Calculated properties

Calculations on tetragonal ordered LiMg0.5Zn0.5As (P-4m2, No. 115) with LDA yield a lowest optical phonon at the zone centre (negative if imaginary) of 102.8 cm⁻¹.